| formula | symmetry | method | result |
|---|---|---|---|
| monoclinic C6H10N3O11P2Tb | No. 15 | r2SCAN+rVV10 shifted to the HSE06 gap | refractive index nb at 589 nm 1.61; refractive index n for 589 nm light polarised at 11° to the c axis 1.64; index of refraction at 589 nm along a principal axis tilted 29° from a 1.72 |
| tetragonal S2O5F2 | No. 114 | r2SCAN+rVV10 shifted to the HSE06 gap | no(589 nm) 1.52; refractive index for 589 nm light polarised parallel to the c-axis 1.56 |
| MnAlO(PO4) | P21/c | r2SCAN+U shifted to the HSE06 gap | index of refraction at 589 nm along a principal axis tilted 24° from a 1.59; refractive index nb at 589 nm 1.60; refractive index n for 589 nm light polarised at 31° to the c axis 1.61 |
| orthorhombic MgBeTe2 | No. 31 | r2SCAN+rVV10 shifted to the HSE06 gap | na(589 nm) 2.58; refractive index nb at 589 nm 2.61; refractive index for 589 nm light polarised parallel to the c-axis 2.59 |